First-principles data

Within r²SCAN+U, CrTiO3(OH) (Pmc2_1) is found to have a magnetic moment of 0.00 μB/atom.

Within DFT-r2SCAN, BaZr4(AsO4)6 (R-3) is found to have a magnetic moment of 0.00 μB/atom.

Within r²SCAN+rVV10, K2Cd3Te4 (Pnma) is found to have a magnetic moment of 0.00 μB/atom.

DyCo2Ge2 (I4/mmm) was studied in DFT-r2SCAN (remark: 4f moments left out), where its magnetic moment equals 0.00 μB/atom.

Within DFT-r2SCAN, KNaTiO3 (C2/c) is found to have a magnetic moment of 0.00 μB/atom.

1T-TiTe2 was studied in r²SCAN+D4, where its magnetic moment equals 0.00 μB/atom.

YPaTe4 (R-3m) was studied in r²SCANh, where its magnetic moment equals 0.00 μB/atom.

Within DFT-r2SCAN, Sc2SeS2 (Immm) is found to have a magnetic moment of 0.00 μB/atom.